Calculated properties

According to HSE12s, a Ni3PtSc4(11-20) slab [R-3m] (4.5-Å-thick slab) (remark: doubtful) has a density of states within about 0.2 eV of the Fermi level of 0.727 states/eV per atom.
According to WC, a Zn4Cu4Ca(101) slab [I4/m] (7.6-Å-thick slab) (remark: doubtful) has a density of states within about 0.2 eV of the Fermi level of 0.429 states/eV per atom.
According to DFT-HSE06, a (100) film of IrCu (about 11 Å thick ({111} on the underlying cubic axes)) has a density of states within about 0.2 eV of the Fermi level of 0.816 states/eV per atom.
According to DFT-PBEsol, the (010) surface of Ag3InSn2 [Cmcm] (8.5 Å film) has a density of states within about 0.2 eV of the Fermi level of 0.400 states/eV per atom.
At the vdW-DF level, a CoRh2Ru(11-20) slab [R-3m] (7.9-Å-thick slab) shows a density of states within about 0.2 eV of the Fermi level of 1.421 states/eV per atom, a spin polarisation near the Fermi level of -12.86 % and a largest spin moment on one atom of 1.835 μB.
According to DFT-r2SCAN, an IrMg2Si2(100) slab [P4/mbm] (9.3-Å-thick slab) has a density of states within about 0.2 eV of the Fermi level of 0.379 states/eV per atom.
According to DFT-PBEsol, Zr3Mn2Au [P4/mmm] has a density of states within about 0.2 eV of the Fermi level of 0.839 states/eV per atom, a shear modulus (Hill average) of 25.61 GPa, a Young's modulus (Hill average) of 72.83 GPa, an elastic constant C11 of 262.1 GPa, an elastic constant C12 of 80.77 GPa and an elastic constant C13 of 125.4 GPa.
At the DFT-r2SCAN level, a film, in (110) orientation, of AgY2Mg (thickness ~10 Å, Cu replacing the outermost Ag atoms) shows a density of states within about 0.2 eV of the Fermi level of 0.948 states/eV per atom.
At the r²SCAN-L level, NiNbZrSi2 [C2/m] shows a density of states within about 0.2 eV of the Fermi level of 0.493 states/eV per atom.
At the DFT-PBEsol level, a film, in (001) orientation, of Zn2Rh4Sr3 (thickness: approx. 8 Å, indexing: ordered cell, substitution: Pd for outermost Rh) (remark: doubtful) shows a density of states within about 0.2 eV of the Fermi level of 0.749 states/eV per atom.
According to DFT-r2SCAN, a (100) film of ZrMo4 (about 7 Å thick ({210} on the underlying cubic axes)) has a density of states within about 0.2 eV of the Fermi level of 0.841 states/eV per atom.
At the optPBE-vdW level, a Co3Mo(100) slab [Pmmn] (4.0-Å-thick slab) shows a density of states within about 0.2 eV of the Fermi level of 1.190 states/eV per atom, a spin polarisation near the Fermi level of -39.59 % and a largest spin moment on one atom of 1.005 μB.
At the DFT-r2SCAN level, the (110) surface of TiB [Pnma] (5.4 Å film) shows a density of states within about 0.2 eV of the Fermi level of 0.725 states/eV per atom.
At the r²SCAN+SOC level, an In3IrCa3Ge2(10-10) slab [P-62m] (12.6-Å-thick slab) shows a density of states within about 0.2 eV of the Fermi level of 0.571 states/eV per atom.
At the HSEsol level, a PbPd2Ce2(100) slab [P4/mbm] (7.8-Å-thick slab) shows a density of states within about 0.2 eV of the Fermi level of 0.978 states/eV per atom.
At the DFT-HSE06 level, GdCd2 [P6/mmm] shows a density of states within about 0.2 eV of the Fermi level of 0.506 states/eV per atom, a spin polarisation near the Fermi level of 27.70 % and a largest spin moment on one atom of 7.436 μB.
According to r²SCAN+SOC, AlAu2Pd2 [I4/mmm] has a density of states within about 0.2 eV of the Fermi level of 0.289 states/eV per atom.
According to HSE03, Ni2Si [P4/nmm] has a density of states within about 0.2 eV of the Fermi level of 0.137 states/eV per atom.
At the DFT-PBEsol level, the (100) surface of Ti2MoGa2 [P4/mbm] (13.5 Å film) shows a density of states within about 0.2 eV of the Fermi level of 0.892 states/eV per atom.
According to WC, a CoZr2Si2(001) slab [C2/m] (8.2-Å-thick slab) has a density of states within about 0.2 eV of the Fermi level of 0.888 states/eV per atom.
According to DFT (LDA), Ir3Ru [P4/mmm] has a density of states within about 0.2 eV of the Fermi level of 0.919 states/eV per atom and a mean Fermi velocity of 6.312 10⁵ m/s.
At the DFT-PBEsol level, the (010) surface of Y6GeTe3Se2 [C2/m] (18.6 Å film) shows a density of states within about 0.2 eV of the Fermi level of 0.506 states/eV per atom.
At the DFT-r2SCAN level, a MoV2O6(001) slab [P42/mnm] (4.1-Å-thick slab) shows a density of states within about 0.2 eV of the Fermi level of 0.621 states/eV per atom.
At the r²SCAN+D3(BJ)-ATM level, an Ag5IrCa6(010) slab [Cmmm] (7.6-Å-thick slab) (remark: doubtful) shows a density of states within about 0.2 eV of the Fermi level of 0.534 states/eV per atom.